Simulation summary

RuTiP [P-62m, #189] was studied in r2SCAN (remark: not checked against measurements; the lattice has imaginary phonons at 295 K in one or more functionals), where its resistivity–mean free path product for transport along a, constant-λ approximation equals 27.3 ×10⁻¹⁶ Ω m², its c-axis ρ₀λ figure of merit in the constant-mean-free-path approximation equals 7.75 ×10⁻¹⁶ Ω m² and its directionally averaged resistivity–mean free path product, constant-λ approximation equals 14.8 ×10⁻¹⁶ Ω m².
Within PBEsol, InAu2Lu2 [P4/mbm, #127] (remark: not checked against measurements; the phonons aren't converged; the lattice has imaginary phonons at 295 K in one or more functionals) is found to have a resistivity–mean free path product for transport along a, constant-λ approximation of 26.1 ×10⁻¹⁶ Ω m², a c-axis ρ₀λ figure of merit in the constant-mean-free-path approximation of 8.92 ×10⁻¹⁶ Ω m² and a directionally averaged resistivity–mean free path product, constant-λ approximation of 15.9 ×10⁻¹⁶ Ω m².
Within PBEsol, OsHfP [P-62m, #189] (remark: not checked against measurements; the lattice has imaginary phonons at 295 K in one or more functionals) is found to have a resistivity–mean free path product for transport along a, constant-λ approximation of 32.5 ×10⁻¹⁶ Ω m², a c-axis ρ₀λ figure of merit in the constant-mean-free-path approximation of 7.49 ×10⁻¹⁶ Ω m² and a directionally averaged resistivity–mean free path product, constant-λ approximation of 15.4 ×10⁻¹⁶ Ω m².
Pd3Ta4Te16 [C2/m, #12] (r2SCAN structure, axes b < c < a) was studied in r2SCAN (remark: without dispersion, so weakly bound layers or chains may lie too far apart), where its ρ×λ figure of merit (constant mean free path, from the isotropic average of the conductivity tensor) equals 50.6 ×10⁻¹⁶ Ω m².